Computed values

rev-vdW-DF2 run on CoH(PF2)(PF3)* dissociation into CoH(PF3)* and PF2* on the Al/Co-terminated CoAl(110) surface finished: transition-state Co–P bond length for the bond being broken = 3.69 Å, absolute value of the transition-state imaginary frequency, frozen slab = 70 cm-1, net Bader charge on the adsorbate in the activated complex = -0.97 e, zero-point energy contribution to the forward activation barrier = -0.04 eV
rev-vdW-DF2 run on CoH(PF3)2* dissociation into CoH(PF3)* and PF3* on the Co/Si-terminated CoSi(100) surface finished: transition-state Co–P bond length for the bond being broken = 2.20 Å, absolute value of the transition-state imaginary frequency, frozen slab = 45 cm-1, net Bader charge on the adsorbate in the activated complex = -0.66 e, zero-point energy contribution to the forward activation barrier = -0.02 eV